DFT results

| Formula | Space group | System | Functional | Remark | Result |
|---|---|---|---|---|---|
| Nb11W | Immm | neutral Nb vacancy (site 4 of 5), 36-atom cell | r²SCAN | - | DOS within ~0.4 eV of EF 1.211 states/eV per atom |
| AuGeAs2 | I-42d | neutral Au vacancy, 32-atom cell | BLYP | - | DOS within ~0.4 eV of EF 0.459 states/eV per atom |
| Ru5Ni3 | P-6m2 | Ag substituting for Ru (site 2 of 3), 20% Ag | vdW-DF-cx | - | DOS within ~0.4 eV of EF 1.280 states/eV per atom |
| SrPd4Al8 | No. 12 | Au dopant on a Pd site, 1 in 8 | r2SCAN+SOC | - | DOS within ~0.4 eV of EF 0.252 states/eV per atom |
| Zr3O | P6322 | Mo substituting for Zr, 1 in 18 | r2SCAN+SOC | - | DOS within ~0.4 eV of EF 0.628 states/eV per atom |
| MoB3 | No. 166 | C dopant on a B site, 1 in 24 | HSE06 | - | DOS within ~0.4 eV of EF 0.112 states/eV per atom |
| Pd2Si | No. 189 | Al dopant on a Pd site (11-fold site), 2.78% Al | HISS | - | DOS within ~0.4 eV of EF 0.107 states/eV per atom |
| L21 TaCo2Al | - | Ir dopant on a Co site, 1 in 16 | r2SCAN+rVV10 | - | DOS within ~0.4 eV of EF 0.201 states/eV per atom; degree of spin polarisation around EF 98.56 %; total spin moment per cell 16 μB; maximum local spin moment 1.255 μB |
| MgScGa | P63/mmc | neutral Ga-on-Sc antisite, 36-atom cell | r²SCAN | - | DOS within ~0.4 eV of EF 0.361 states/eV per atom |
| Zr2Al | Cmcm | - | AM05 | - | DOS within ~0.4 eV of EF 0.964 states/eV per atom |
| HfZrCTe | No. 186 | neutral Te-on-Hf antisite defect, 32-atom cell | GGA-PBEsol | - | DOS within ~0.4 eV of EF 0.273 states/eV per atom |
| D019 Ti3Sn | - | Pt dopant on a Sn site, 5.56% Pt | HSEsol | doubtful: the average over energy may be far from the value at the Fermi level itself, and can even change the other way | DOS within ~0.4 eV of EF 0.696 states/eV per atom |